DFT results

CLu2Te in P6_3/mmc, No. 194 by r2SCAN meta-GGA → reflectance (450 nm) 34 %, reflectance (550 nm) 36 %, reflectance (633 nm) 37 %, reflectance (650 nm) 37 %